Calculated properties

1. BaSrCa2Cu [No. 123]: r2SCAN formation energy from the elements 0.01 eV atom⁻¹
2. DyTmAg2Se4 [Cmm2]: r2SCAN formation energy from the elements -1.43 eV atom⁻¹
3. (NH4)2S [No. 225]: r2SCAN+rVV10 formation energy from the elements -0.38 eV atom⁻¹
4. Sc2MgCrC [P4/mmm]: r2SCAN formation energy from the elements -0.27 eV atom⁻¹
5. ferroelectric RDP (RDP): r2SCAN formation energy from the elements -1.96 eV atom⁻¹; vs experimental value: RbH2PO4 (I-42d): formation enthalpy = -1562.9 kJ/mol (298 K)
6. Sc2Pd9Ag [P4/mmm]: r2SCAN formation energy from the elements -0.59 eV atom⁻¹
7. Ba2AuSe [No. 63]: r2SCAN+rVV10 formation energy from the elements -1.52 eV atom⁻¹
8. CaAgAlF6 [P-31c]: r2SCAN formation energy from the elements -3.36 eV atom⁻¹